At the SOGGA level, a titanium atom occupying a molybdenum lattice site (TiMo) in wolframite-type NiMoO4 (space group P2/c, monoclinic) (1 out of 8) (remark: not the ground state) shows a net spin magnetisation per cell of 14.03 μB and a maximum spin magnetic moment on a single atom of 1.445 μB.
At the DFT-PBEsol level, S substituting for Cl in K4AuCl3 (space group Pm-3m) (1 in 12) shows a net spin magnetisation per cell of 1 μB and a maximum spin magnetic moment on a single atom of 0.754 μB.
According to DFT-PBEsol, a selenium atom occupying a ruthenium lattice site (SeRu) in FeSi-type RuSi (space group P213, cubic) (1 out of 16) (remark: doubtful: the moment doesn't fit the electron count, so bands are partly filled on this k-mesh) has a net spin magnetisation per cell of 1.094 μB and a maximum spin magnetic moment on a single atom of 0.098 μB.
At the DFT-r2SCAN level, a fluorine atom occupying an oxygen lattice site (FO) (site 1 of 3) in double perovskite Ca2AlTaO6 (1 out of 24) shows a net spin magnetisation per cell of 1 μB and a maximum spin magnetic moment on a single atom of 0.395 μB.
At the SCAN+rVV10 level, a nitrogen atom occupying a sulfur lattice site (NS) in orthorhombic BaIn2S2Se2 (space group Cccm, orthorhombic) (1 out of 8) shows a net spin magnetisation per cell of 1 μB and a maximum spin magnetic moment on a single atom of 0.601 μB.
According to DFT-PBEsol, a neutral indium vacancy (VIn) in hexagonal RaIn2P2 (space group P63/mmc, hexagonal) (30 atoms per supercell) has a net spin magnetisation per cell of 1 μB and a maximum spin magnetic moment on a single atom of 0.099 μB.
According to DFT-PBEsol, Lu substituting for Pb in α-PbO2 (space group Pbcn) (1 in 16) has a net spin magnetisation per cell of 1.024 μB and a maximum spin magnetic moment on a single atom of 0.238 μB.
According to DFT-r2SCAN, an indium atom occupying a magnesium lattice site (InMg) (site 1 of 2) in rhombohedral Mg2PbMnO6 (space group R3, rhombohedral) (1 out of 8) (remark: doubtful: the moment doesn't fit the electron count, so bands are partly filled on this k-mesh) has a net spin magnetisation per cell of 12.33 μB and a maximum spin magnetic moment on a single atom of 2.765 μB.
According to r2SCAN+rVV10, a selenium atom occupying a bromine lattice site (SeBr) (site 1 of 2) in monoclinic Li2BrI (space group Cm, monoclinic) (1 out of 12) has a net spin magnetisation per cell of 1 μB and a maximum spin magnetic moment on a single atom of 0.559 μB.
At the DFT-PBEsol level, a neutral vanadium vacancy (Vac_V) in tavorite-type VPO4F (28 atoms per supercell) shows a net spin magnetisation per cell of 1 μB and a maximum spin magnetic moment on a single atom of 0.223 μB.
At the DFT-r2SCAN level, a cadmium atom occupying a thallium lattice site (CdTl) in orthorhombic TlSn2Br5 (space group Fmmm, orthorhombic) (1 out of 4) shows a net spin magnetisation per cell of 1.001 μB and a maximum spin magnetic moment on a single atom of 0.341 μB.
According to DFT-HSE06, an iron atom occupying a niobium lattice site (FeNb) in 2H-NbSe2 (1 out of 8) has a net spin magnetisation per cell of 4.628 μB and a maximum spin magnetic moment on a single atom of 2.837 μB.
At the HLE17 level, an arsenic atom occupying a selenium lattice site (AsSe) (site 2 of 3) in monoclinic Mg2CdSe3 (space group Cc, monoclinic) (1 out of 18) shows a net spin magnetisation per cell of 0.993 μB and a maximum spin magnetic moment on a single atom of 0.377 μB.
At the B3PW91 level, a lithium atom occupying a zinc lattice site (LiZn) (site 3 of 3) in monoclinic MgZn3S3Te (space group Pm, monoclinic) (8.33% Li doping) (remark: doubtful) shows a net spin magnetisation per cell of 0.000 μB and a maximum spin magnetic moment on a single atom of 0.000 μB.
According to mBEEF, a neutral Li interstitial in Zn2Ti3O8 (space group C2/m) (26-atom cell) (remark: doubtful: a missing or small moment may come from starting with too little spin, or none) has a net spin magnetisation per cell of 0.001 μB and a maximum spin magnetic moment on a single atom of 0.000 μB.
At the DFT (LDA) level, neutral interstitial lithium (Li_i) in trigonal BaVAsO6 (space group P312, trigonal) (27 atoms per supercell) (remark: doubtful: the moment doesn't fit the electron count, so bands are partly filled on this k-mesh) shows a net spin magnetisation per cell of 0.778 μB and a maximum spin magnetic moment on a single atom of 0.234 μB.
At the TASK level, a hafnium atom occupying a barium lattice site (HfBa) in hexagonal BaNiO3 (space group P63mc, hexagonal) (1 out of 6) shows a net spin magnetisation per cell of 1.979 μB and a maximum spin magnetic moment on a single atom of 0.625 μB.
At the DFT-PBEsol level, Ge substituting for Sb in LiTl2SbCl6 (space group C2/m) (1 in 4) shows a net spin magnetisation per cell of 1 μB and a maximum spin magnetic moment on a single atom of 0.263 μB.
At the DFT-PBEsol level, a sodium atom occupying a tungsten lattice site (NaW) (site 2 of 2) in monoclinic WO3 (space group P21/c, monoclinic) (1 out of 8) (remark: doubtful: the cell isn't fully relaxed) shows a net spin magnetisation per cell of 1 μB and a maximum spin magnetic moment on a single atom of 1.089 μB.
According to optB86b-vdW, a neutral potassium vacancy (VK) in rhombohedral KInO2 (space group R-3m, rhombohedral) (28 atoms per supercell) has a net spin magnetisation per cell of 1 μB and a maximum spin magnetic moment on a single atom of 0.081 μB.
At the DFT-HSE06 level, a neutral cesium vacancy (VCs) in orthorhombic CsHg2InTe4 (space group I222, orthorhombic) (32 atoms per supercell) shows a net spin magnetisation per cell of 1 μB and a maximum spin magnetic moment on a single atom of 0.073 μB.
At the optB88-vdW level, a neutral lead vacancy (VPb) (4-fold site) in orthorhombic Pb4F7I (space group Cmcm, orthorhombic) (24 atoms per supercell) (remark: doubtful: the moment doesn't fit the electron count, so bands are partly filled on this k-mesh) shows a net spin magnetisation per cell of 1.406 μB and a maximum spin magnetic moment on a single atom of 0.540 μB.
At the DFT (LDA) level, a neutral vanadium vacancy (Vac_V) (site 2 of 2) in monoclinic VSb2Se4 (space group C2/m, monoclinic) (28 atoms per supercell) shows a net spin magnetisation per cell of 7 μB and a maximum spin magnetic moment on a single atom of 2.614 μB.
According to DFT-HSE06, a gallium atom occupying a zinc lattice site (GaZn) (4-fold site) in orthorhombic Zn2TiO4 (space group Imma, orthorhombic) (1 out of 8) (remark: doubtful) has a net spin magnetisation per cell of 0.999 μB.
According to r2SCAN+D3(BJ), a sodium atom occupying a tantalum lattice site (NaTa) in orthorhombic Ta2O5 (space group Cmmm, orthorhombic) (1 out of 8) (remark: doubtful) has a net spin magnetisation per cell of 4 μB.
According to TASK, a molybdenum atom occupying a silicon lattice site (MoSi) in stannite Cu2ZnSiTe4 (space group I-42m, tetragonal) (1 out of 5) has a net spin magnetisation per cell of 2 μB and a maximum spin magnetic moment on a single atom of 2.087 μB.
According to DFT-PBEsol, a barium atom occupying a potassium lattice site (BaK) in monoclinic Rb4K2Fe2O5 (space group Cm, monoclinic) (1 out of 4) (remark: doubtful) has a net spin magnetisation per cell of 0.101 μB and a maximum spin magnetic moment on a single atom of 2.900 μB.
At the DFT-PBEsol level, a sulfur atom occupying a bromine lattice site (SBr) (site 3 of 6) in triclinic RbGaBr6 (space group P1, triclinic) (1 out of 18) shows a net spin magnetisation per cell of 1 μB and a maximum spin magnetic moment on a single atom of 0.466 μB.
According to DFT-PBEsol, a silver atom occupying a magnesium lattice site (AgMg) in tetragonal MgTa2O6 (space group P42/mnm, tetragonal) (1 out of 4) (remark: doubtful) has a net spin magnetisation per cell of 0.333 μB and a maximum spin magnetic moment on a single atom of 0.155 μB.
According to r2SCAN+D3(BJ)-ATM, a neutral Sc interstitial in Sc2Ga2GeO8 (space group C2/m) (26-atom cell) has a net spin magnetisation per cell of 1 μB and a maximum spin magnetic moment on a single atom of 0.179 μB.
At the DFT-HSE06 level, a neutral Li interstitial in RuTlTeO6 (space group P312) (27-atom cell) shows a net spin magnetisation per cell of 4 μB and a maximum spin magnetic moment on a single atom of 1.157 μB.
At the r2SCAN+D3(BJ) level, a neutral N vacancy (next to 3 Sc and 1 Sn) in Sc2ZnSnN4 (space group Pm) (32-atom cell) shows a net spin magnetisation per cell of 1 μB and a maximum spin magnetic moment on a single atom of 0.069 μB.